Q: What does optB88-vdW//rev-vdW-DF2 give for the reaction Rh(cod)(Cp)* → Rh(cyclo[CCHCHCHCH])(cod)* + H* on Rh(211) precovered with 11.2 H per nm² (1.78 nm² cell, cod: 1,5-cyclooctadiene) (remark: the same calculation in rev-vdW-DF2 missed its lab check on clean surfaces' barriers; an adsorbate's ring lies on the surface, and has nearly left its metal)?
A: The activation barrier from the adsorbed reactant is 1.52 eV.

Q: What does r2SCAN+rVV10//rev-vdW-DF2 give for the reaction Ru(CH2CHCH2)2(cod)* → Ru(CH2CHCH2)2* + cod* on Ru(0001) precovered with 7.5 CO per nm² (1.59 nm² cell, cod: 1,5-cyclooctadiene) (remark: the same calculation in rev-vdW-DF2 missed its lab check on clean surfaces' barriers; only an estimate, as no saddle converged)?
A: The activation barrier from the adsorbed reactant is 2.41 eV and the energy of the transition state relative to the gas-phase reactant is 0.33 eV.

Task: estimate the optB88-vdW//rev-vdW-DF2 result for the reaction NiCp2* → Ni(Cp)* + (Cp)* on Ni/Si-terminated NiSi(111) precovered with 7.8 Ni per nm² (periodic surface cell of 1.54 square nanometres) (remark: the same calculation in rev-vdW-DF2 missed its lab check on clean surfaces' barriers; an adsorbate's ring lies on the surface, and has nearly left its metal).
Answer: activation barrier from the adsorbed reactant 0.02 eV

Q: What does r2SCAN+rVV10//rev-vdW-DF2 give for the elementary step HCOOH* → HCOO* + H* on EtCp-covered Ir(211) (1.6 EtCp nm⁻²) (periodic surface cell of 1.82 square nanometres) (remark: the same calculation in rev-vdW-DF2 missed its lab check on clean surfaces' barriers)?
A: The activation barrier from the adsorbed reactant is 0.13 eV and the reverse activation barrier from the separately adsorbed products is 1.51 eV.

Task: estimate the r2SCAN+rVV10//rev-vdW-DF2 result for the dissociation of adsorbed (CH3)2NNH2 to adsorbed CH3N(CH2)NH2 and H on Mo(110) with 2.3 preadsorbed acetylacetonate ligands per nm² (1.75 nm² cell, acac: acetylacetonate) (remark: the same calculation in rev-vdW-DF2 missed its lab check on clean surfaces' barriers; the layer has a lower arrangement that the search missed).
Answer: activation barrier from the adsorbed reactant 0.51 eV

Q: What does RPBE//rev-vdW-DF2 give for cleavage of hydrogen from surface-bound COOH, with CO$_2$ and H both staying adsorbed, on NiAl(100) terminated by aluminum?
A: The activation barrier from the adsorbed reactant is 0.97 eV.